Calculated properties

Formula  Space group  Theory  Remark  Mixing energy relative to SnTe and SnS in the Fm-3m structure [meV/atom]
ordered SnTe0.25S0.75  Pm-3m  LDA (VWN)  doubtful: it includes the strain energy of another functional's geometry  74.51
Sn2TeS  P4/mmm  LDA (VWN)  doubtful: it includes the strain energy of another functional's geometry  88.84